DFT results

Q: What does dielectric-dependent range-separated hybrid r2SCAN give for Cl on As's site in free-standing monolayer arsenene (buckled honeycomb) (remark: the same atoms are lower as another defect; such values missed their lab check)?
A: The transition level above valence band (0/-1) is 2.17 eV, the transition level below conduction band (0/-1) is 0.92 eV and the transition level relative to the vacuum level (0/-1) is -4.13 eV.